First-principles data

crystal, symmetry, method, electronic density of states at the Fermi level N(E_F) [per eV per atom]
intermetallic Y4NiAl, No. 11, r2SCAN meta-GGA, 0.80
intermetallic SrYRh4, No. 216, r2SCAN meta-GGA, 0.69
SrMg2ZnSi, I4mm, r2SCAN meta-GGA, 0.30
intermetallic TiTa6Ru5, No. 65, r2SCAN meta-GGA, 0.66